First-principles data

reaction Al(iPr-amd)* → Al* + iPr-amd* on Al-terminated NiAl(100), iPr-amd: N,N'-diisopropylacetamidinate | optB88-vdW//rev-vdW-DF2 (remark: this method puts whole depositions too far uphill) | energy of reaction with all species adsorbed separately -0.67 eV
SiBrI(ads) → SiBr(ads) + I(ads) on Si-terminated Mo5Si3(110) | optB88-vdW//rev-vdW-DF2 (remark: not checked against measurements) | energy of reaction with all species adsorbed separately -0.59 eV
fluorinated wurtzite ZnO(10-10) with 11.9 F/nm², ligand transfer F* + SiF3Cl → Cl* + SiF4, which hands Cl to a top Zn atom (originally bonded to 4 F and 1 O), A = 1.34 nm² per surface cell | r2SCAN+rVV10 (remark: not checked against measurements; other bonds change too; the product has a lower form; the surface is metastable, as it has a lower form) | energy of the separated products relative to the separated reactants -0.44 eV | energy change on desorption of the gaseous product 0.61 eV
SiBCN (amorphous, 8 at% H, model formula Si28B24N54C8H10), reaction B-N + CH3OH → B-OCH3 + H-N of one molecule with one B-N bond, for a typical B–N bond of 1.43 Å, with 2 N and 1 C neighbors on the attacked B and 2 B and 1 Si on the leaving N, whose other bonds make angles of 107° and 120° with this bond | rev-vdW-DF2 on r2SCAN+rVV10 geometries (remark: the same calculation in r2SCAN+rVV10 missed its lab check on reaction energies; the glass is a bond-switching model; other bonds change too; this glass's gap and easiest reactions may be those of defects; the attacked bond doesn't fully break) | energy change on reaction, starting from the free gas and the gas-free glass (negative when favoured) -0.36 eV
reaction (Cp)* → cyclo[CCHCHCHCH]* + H* on Al/Cu-terminated η2-CuAl(001) (axes b < c < a) | optB88-vdW//rev-vdW-DF2 (remark: not checked against measurements) | energy of reaction with all species adsorbed separately 0.00 eV
glassy GeSe, reaction Ge-Se + CH3OH → Ge-OCH3 + H-Se of one molecule with one Ge-Se bond, local geometry of one site selected for a low transition state: Ge–Se 2.36 Å, Ge–Se–Ge 97°, 4 Se nearest neighbours at the attacked Ge, 2 Ge at the leaving Se | rev-vdW-DF2 on r2SCAN+rVV10 geometries (remark: the same calculation in r2SCAN+rVV10 missed its lab check on reaction energies; a learned potential made the glass) | energy change on reaction, starting from the free gas and the gas-free glass (negative when favoured) 0.46 eV
otherwise hydrogen-terminated Ge(001) 2x1 surface, reaction AsH2* + H* → AsH* + H2(g) (elimination from an adsorbed fragment; the group's H leaves with the other site's H) at the two atoms of one dimer (Ge-AsH2 and Ge-H), lateral cell area of 2.56 nm² | RPBE//r2SCAN+rVV10 (remark: not checked against measurements; the path's product lies well above the lowest) | reaction energy to the separated products 1.43 eV | energy change of reaction up to the adsorbed products 1.45 eV | ΔE_des of the gaseous product -0.02 eV
reaction Al(EtCp)I* → AlI* + (EtCp)* on Al-terminated Ni2Al3(10-11) | rev-vdW-DF2 (remark: this method puts whole depositions too far uphill) | energy of reaction with all species adsorbed separately -0.58 eV